| crystal | space group | case | functional | remark | result |
|---|---|---|---|---|---|
| TaNiAl2 | I4/mmm | at 3 GPa | GGA-PBEsol | - | density of states within about 0.2 eV of the Fermi level 0.785 states/eV per atom; mean Fermi velocity 2.745 10⁵ m/s |
| Sn3S4Se2 | - | two-dimensional structure, using the Mo3S4Se2 cell parameters | GGA-PBE | - | density of states within about 0.2 eV of the Fermi level 0.308 states/eV per atom |
| trigonal RuCo2Si6 | P-3m1 | (11-20) in-plane biaxial strain of +1% | r²SCAN | - | density of states within about 0.2 eV of the Fermi level 0.318 states/eV per atom; mean in-plane stress, positive in tension 2.824 GPa |
| monoclinic CoNi3GeSi3 | Pm | (001) in-plane biaxial strain of +2% | DFT-LDA | doubtful: the average over energy may be far from the value at the Fermi level itself, and can even change the other way | density of states within about 0.2 eV of the Fermi level 0.295 states/eV per atom |